First-principles data

At the LDA+U level, N incorporated on the O sublattice (site 5 of 5) in orthorhombic Mg1 O5 Ti1 Zr1 (Cmc2₁) (N doping level: 10%) shows a total magnetization of the cell of 1 μB and a maximum site-projected spin moment of 0.522 μB.